alpha-CsCl (space group Pm-3m) | DFT (LDA) | calculated band gap: 4.99 eV; vs experiment: band gap 8.3 eV
T2-MgAl2C2 (space group #164), (10-11) slab, 7.9 Å thick film | DFT-PBE | calculated band gap: 1.43 eV
Sc2O3 (space group #12), (100) slab, 11.3 Å thick film | DFT-HSE06 | calculated band gap: 5.48 eV; vs experiment: bulk Sc2O3 (cubic, Ia-3): band gap 6.0 eV
zinc-blende MgSe (space group F-43m) | DFT (LDA) | calculated band gap: 2.41 eV; vs experiment: band gap 4.05 eV (zinc blende, 300 K)